First-principles data

| Formula | Space group | System | Theory | Remark | Result |
|---|---|---|---|---|---|
| Ag2La4HgSn | Pmmm | - | DFT-HSE06 | - | formation energy -0.5 eV atom⁻¹ |
| Zn6S2SeTe3 | Cm | neutral missing Zn atom (site 6 of 6), calculated in a cell of 36 atoms | DFT-HSE06 | - | calculated maximum bandgap in the neighbourhood of the Fermi energy 1.515 eV; calculated E_LUMO − E_HOMO 0.000 eV |
| InGa4AlSb6 | Cm | - | DFT-r2SCAN | - | unit-cell edge length a 7.576 Å; cell length b 13.12 Å; lattice parameter c 7.216 Å |
| Fe3CoSn4 | Im-3m | - | SevenNet-0 (machine-learned potential) | not the ground state | θD^el 207.1 K |
| Pt2B | P63/mmc | Pb substituting for Pt, 1 in 16 | DFT-PBEsol | - | substitution energy E_sub 1.4 eV |
| V2HfTa2C5 | R3m | neutral missing Hf atom, calculated in a cell of 40 atoms | r2SCAN+SOC | - | average DOS within approximately ±0.4 eV of the Fermi level 0.317 states/eV per atom |
| PbGe3Si14C2 | Pm | - | DFT-HSE06 | - | calculated energy band gap 0.0 eV |
| CoNi2Cu | P4/mmm | (110) surface, 3.5 Å film | DFT-PBEsol | - | net magnetization 0.8 μB per atom |
| In4P3As | Pmm2 | substitutional S impurity at the As site, 1 out of 4 | DFT-PBEsol | - | substitution energy E_sub 0.0 eV |
| Ag5Cu | Amm2 | substitutional Li impurity at the Cu site, 1 out of 6 | DFT-r2SCAN | - | substitution energy E_sub -0.8 eV |
| Zr5Te4 | I4/m | - | r2SCAN+D3(BJ)-ATM+SOC | - | average DOS within approximately ±0.4 eV of the Fermi level 0.632 states/eV per atom |
| Zr3TiN4 | I4/mmm | neutral H interstitial, 32-atom cell | r2SCAN+SOC | - | average DOS within approximately ±0.4 eV of the Fermi level 0.376 states/eV per atom |
| La2YO3 | P-3m1 | neutral Y-on-La antisite, calculated in a cell of 24 atoms | DFT-r2SCAN | - | mean radial displacement of the defect's first coordination shell (positive outward) -0.219 Å; displacement d_max of the most displaced host atom 0.251 Å |
| NbPO5 | P4/nmm | Ta substituting for Nb, 1 in 4 | DFT-r2SCAN | - | unit-cell edge length a 6.433 Å; lattice parameter c 4.067 Å; ⟨d⟩ from the doped site to its 5 NNs 1.944 Å; change in average atomic volume -0.416 % |
| TaPO5 | P4/nmm | neutral native O interstitial, calculated in a cell of 28 atoms | r2SCAN+rVV10 | - | calculated maximum bandgap in the neighbourhood of the Fermi energy 2.991 eV; calculated E_LUMO − E_HOMO 2.991 eV |
| Ag6AsPSe8 | Pm | - | DFT-r2SCAN | - | speed of sound (shear waves, polycrystal) 1.427 km s⁻¹; θD^el 164.2 K |
| Pb4STeSe2 | P4/mmm | - | DFT-r2SCAN | - | calculated energy band gap 0.4 eV |
| La2ScPt4Al3 | P-4m2 | neutral missing Pt atom (site 3 of 3), relative to the pure elements, supercell of 30 atoms | DFT-r2SCAN | - | energy of formation 3.5 eV |
| Pd2Bi | Cmc2_1 | - | DFT-PBEsol | - | cell volume per atom 18 Å3/atom |
| Ga5P2AsSb2 | C2 | - | DFT-HSE06 | - | calculated maximum bandgap in the neighbourhood of the Fermi energy 0.936 eV; calculated E_LUMO − E_HOMO 0.936 eV |
| TiRuRhZn | P4mm | (110) surface plane, 8.6 Å thick film | DFT (LDA) | - | work function Φ 4.6 eV |
| Co11Pb3Si2 | P4/mmm | - | DFT (LDA) | - | calculated energy band gap 0.0 eV |
| FrRbMnF6 | F-43m | - | HISS | - | calculated energy band gap 6.5 eV |
| Ni3GaB | R-3m | - | DFT-r2SCAN | - | cell volume per atom 11 Å3/atom |